Simulation summary

r²SCAN+rVV10 run on rhombohedral Ti8C5 (0001) on hexagonal AlN (0001)B, fit 3 finished: minimum atom–atom distance between film and substrate = 1.95 Å, interface dipole potential step ΔV = 1.06 eV